Calculated properties

[r2SCAN+rVV10 with HSE06 band edges] Bi₄Ge₃O₁₂ (110)/ZnTe (110): VBM of the film relative to the substrate = -2.69 eV
[HSE06 + SOC] CdTe₀.₉₃₇₅S₀.₀₆₂₅/Cd₀.₃₁₂₅Zn₀.₆₈₇₅Te heterojunction, (001) orientation, at the in-plane lattice constant of MgSe₀.₁₈₇₅Te₀.₈₁₂₅: CBM of the second layer relative to the first layer = 0.411 eV, VBM of the first layer relative to the second layer = -0.050 eV, calculated band gap of the first layer = 1.166 eV, calculated band gap of the second layer = 1.527 eV
[r2SCAN+rVV10] CuSbS₂ (001) covered by ScPd₃ (100) (remark: this method failed a lab check: work of separation): interfacial work of separation = 1.72 J/m²
[r2SCAN+rVV10] Fm-3m Ir(110) on Cmcm AgCuS(010): shortest interatomic distance across the interface = 2.27 Å, interface dipole (ID) = -0.29 eV
[r2SCAN+rVV10 with HSE06 band edges] Ta₂C (10-10) on top of ScAlN₂ (100) [wurtzite (11-20)] (remark: this method failed a lab check: a barrier's change between two metals on one substrate): φ_Bn = 1.37 eV, φ_Bp = 2.84 eV
[a dielectric-dependent hybrid + SOC] YScO3/NaNbO3 on NaNbO3(001) (remark: this method failed a lab check: barrier for electrons): CBM of the second layer relative to the first layer = -3.496 eV
[r2SCAN+rVV10] interface between Ag (111) and CaSnO₃ (001): interfacial distance = 2.07 Å
[r2SCAN meta-GGA] crystalline Ir3Be on amorphous Al2O3 (remark: a learned potential made the glass): vacuum work function of the electrode cleaved from the insulator = 5.033 eV, work of separation W_sep without relaxation = 2.001 J/m²
[r2SCAN with HSE06 band edges] ScPd on ZnO(10-10) (remark: this method failed its lab check): φ_Bn = -0.23 eV, φ_Bp = 2.73 eV
[r2SCAN meta-GGA] RhO₂/3C-SiC (001) Schottky junction: interfacial energy = -4.25 J/m²
[r2SCAN with hybrid band edges] GaN channel with an amorphous Al₀.₈In₀.₂O₁.₅ dielectric (remark: a learned potential made the glass): hole barrier height = 1.438 eV
[a dielectric-dependent hybrid + SOC] Sr₀.₅Ba₀.₅HfO₃/KTaO₃ heterojunction, (001) orientation, at the in-plane lattice constant of SrHf₀.₅Sn₀.₅O₃: VBM of the first layer relative to the second layer = -0.360 eV, calculated band gap of the first layer = 6.008 eV, calculated band gap of the second layer = 3.614 eV
[r2SCAN+rVV10] GdTaO₄ (001) covered by rhombohedral Ga₂O₃ (01-12): interfacial work of separation = 2.62 J/m², shortest interatomic distance across the interface = 1.83 Å, interface dipole (ID) = -0.97 eV
[r2SCAN with hybrid band edges] Si channel with an amorphous HfO₂ dielectric (remark: a learned potential made the glass; this method failed its lab check): electron barrier height = 1.608 eV, hole barrier height = 3.508 eV; vs experiment: the interface of Si with HfO2: conduction band offset = 2 eV (HfO2's edge is the higher, film, internal photoemission), valence band offset = 3.25 eV (Si's edge is the higher, film, XPS)
[r2SCAN+rVV10 with HSE06 band edges] interface between Cu (111) and BaO (001): φ_Bn = 1.70 eV
[r2SCAN+rVV10] P-421c Pd4S(100) on R-3 CaPtF6(01-12) (remark: this method failed a lab check: work of separation): interfacial work of separation = 0.59 J/m²
[r2SCAN+rVV10] GaSb (110) covered by BAs (110): interfacial work of separation = 1.22 J/m², shortest interatomic distance across the interface = 2.17 Å, interface dipole (ID) = 0.84 eV
[r2SCAN meta-GGA] Sb substituting for N at the Pt(001)/GaN(0001) interface, 1.42×10¹⁴ cm⁻² (remark: a nearly equal site gives another shift; the cell has a built-in field; a lone dopant may differ; an idealized interface; this method failed its lab check on Si and Ge): n-type Schottky barrier Φ_Bn = 0.58 eV, φ_B,p = 1.77 eV
[r2SCAN+rVV10] Ta₃S₂ (010) covered by MnAs (10-10): interfacial work of separation = 0.50 J/m², shortest interatomic distance across the interface = 2.45 Å, Φ(film) − Φ(substrate) = -0.04 eV
[HSE06 + SOC] Si/Si0.625Ge0.375 on Si(110): CBM of the second layer relative to the first layer = 0.081 eV, VBM of the first layer relative to the second layer = -0.408 eV, calculated band gap of the first layer = 1.123 eV, calculated band gap of the second layer = 0.795 eV
[r2SCAN meta-GGA] 4H-SiC channel with an amorphous SiN₀.₃₆O₁.₄₅ dielectric (remark: a learned potential made the glass): mass density of the insulator = 2.407 g/cm3, ε_∞ of the gate dielectric = 2.474
[r2SCAN+rVV10] P6222 NbSi2(0001) on F-43m NbFeSb(110) (remark: this method failed a lab check: work of separation): interfacial work of separation = 3.38 J/m²
[r2SCAN+rVV10 with HSE06 band edges] Ca₂Ta₂O₇ (100)/BaGeF₆ (10-10): VBM of the film relative to the substrate = 5.44 eV, CBM of the film relative to the substrate = 0.60 eV
[r2SCAN+rVV10] P3121 Te(10-10) on Fm-3m HfO2(110): interfacial work of separation = 0.50 J/m², shortest interatomic distance across the interface = 2.54 Å, interface dipole (ID) = 0.04 eV
[r2SCAN+rVV10 with HSE06 band edges] cubic C (110)/Cu₂ZnSiTe₄ (110): VBM of the film relative to the substrate = -0.99 eV, CBM of the film relative to the substrate = 3.44 eV
[HSE06 hybrid DFT] As substituting for Si at the PdSi(001)/Si(111) interface, 1.3×10¹⁴ cm⁻² (remark: an idealized interface; the same calculation in r2SCAN failed its lab check): ΔΦ_Bn (doped − undoped) = 0.05 eV
[r2SCAN+rVV10] Y₃TaO₇ (100) covered by IrO₂ (100): shortest interatomic distance across the interface = 1.87 Å, interface dipole (ID) = 2.40 eV
[r2SCAN+rVV10] Ba₄Ta₂O₉ (0001) covered by Ti₂AlN (0001) (remark: this method failed a lab check: work of separation): interfacial work of separation = 0.26 J/m²
[r2SCAN+rVV10] interface between Tl (0001) and SrMoO₄ (001) (remark: this method failed a lab check: a work of adhesion's change between two substrates): interfacial work of separation = 0.37 J/m², work of adhesion (capped at twice the metal surface energy) = 0.37 J/m², contact angle = 102 °
[r2SCAN with HSE06 band edges] HfAl₃/Si (110) Schottky junction (remark: this method failed its lab check): φ_Bn = 0.11 eV, φ_Bp = 1.01 eV
[r2SCAN+rVV10] LaScO₃ (100) covered by NiAl (110) (remark: this method failed a lab check: work of separation): interfacial work of separation = 1.55 J/m²
[r2SCAN+rVV10 with HSE06 band edges] 2D heterostructure W₀.₂₅Mo₀.₇₅Se₂/WSSe: CBM of the top layer relative to the bottom layer = -0.413 eV